Within r²SCAN+rVV10, a single Ru adatom on the Ta_0.75W_0.25 top layer of Ta(110) (remark: not checked against measurements; the added element's arrangement is assumed) is found to have an adatom migration barrier for hopping in the most favourable direction of 1.038 eV.
a single Mo adatom on Cu(111) was studied in RPBE (remark: the same calculation in r2SCAN+rVV10 missed its lab check on barriers), where its adatom migration barrier for hopping in the most favourable direction equals 0.019 eV.
the Cu monomer on a monolayer of Al strained pseudomorphically to Ru(0001) was studied in RPBE (remark: not checked against measurements; the added element's arrangement is assumed), where its adatom migration barrier for hopping in the most favourable direction equals 0.086 eV.
an individual Mo atom on an uncovered TiN(100) substrate was studied in rev-vdW-DF2 (remark: the same calculation in r2SCAN+rVV10 missed its lab check on barriers; functionals disagree on its spin), where its adatom migration barrier for hopping in the most favourable direction equals 0.349 eV.
one Mo adatom on O/W(110) (θ_O = 0.5 ML, 2×1 order, O in threefold hollows) was studied in r²SCAN+rVV10 (remark: this method missed its lab check on barriers; the adatom is metastable, as it's lower once it enters or rearranges the surface; it may sink or react before it hops), where its adatom migration barrier for hopping in the most favourable direction equals 0.945 eV and its hopping diffusion barrier along the second easiest direction equals 1.599 eV.
Within RPBE, Mo/Rh(111) (single adatom, 3% biaxial tensile strain) (remark: not checked against measurements) is found to have an adatom migration barrier for hopping in the most favourable direction of 0.451 eV.
a single Cu atom adsorbed on a pseudomorphic Ag bilayer on Mo(110) was studied in DFT-PBEsol (remark: not checked against measurements; probably depends on the cell's size; the added element's arrangement is assumed), where its adatom migration barrier for hopping in the most favourable direction equals 0.332 eV.
Within RPBE, a single Cu adatom on fcc Co(111) (remark: the same calculation in r2SCAN+rVV10 missed its lab check on barriers) is found to have an adatom migration barrier for hopping in the most favourable direction of 0.063 eV.
an individual Si atom on an uncovered AlN(10-10) substrate was studied in rev-vdW-DF2 (remark: the same calculation in r2SCAN+rVV10 missed its lab check on barriers), where its adatom migration barrier for hopping in the most favourable direction equals 0.077 eV and its hopping diffusion barrier along the second easiest direction equals 1.941 eV.
Within r²SCAN+rVV10, a single ruthenium adatom on bare WC(0001) ending in W (remark: this method missed its lab check on barriers) is found to have an adatom migration barrier for hopping in the most favourable direction of 0.580 eV.
Within DFT-PBEsol, an individual N atom on the (0001) surface of Ti (remark: the same calculation in r2SCAN+rVV10 missed its lab check on barriers; the program warned about an electronic state) is found to have an adatom migration barrier for hopping in the most favourable direction of 0.475 eV.
Within r²SCAN+rVV10 in VASP, a single Pt adatom on Al(111) (remark: this method missed its lab check on barriers) is found to have an adatom migration barrier for hopping in the most favourable direction of 0.098 eV.
an individual Ir atom on an uncovered MgO(100) substrate was studied in rev-vdW-DF2 (remark: the same calculation in r2SCAN+rVV10 missed its lab check on barriers; assumes that the spin changes freely along the path), where its adatom migration barrier for hopping in the most favourable direction equals 0.810 eV.
Within DFT-PBEsol, a single O adatom on Ag(111) (remark: the same calculation in r2SCAN+rVV10 missed its lab check on barriers) is found to have an adatom migration barrier for hopping in the most favourable direction of 0.346 eV.
Within rev-vdW-DF2, an adsorbed Ni monomer on clean θ-TaN(0001) (Ta-terminated) (remark: the same calculation in r2SCAN+rVV10 missed its lab check on barriers) is found to have an adatom migration barrier for hopping in the most favourable direction of 0.354 eV.
a single O atom adsorbed on the pristine β-Si<sub>3</sub>N<sub>4</sub>(0001) surface was studied in DFT-PBEsol (remark: the same calculation in r2SCAN+rVV10 missed its lab check on barriers; the surface is metastable, as it has a lower form), where its adatom migration barrier for hopping in the most favourable direction equals 1.426 eV.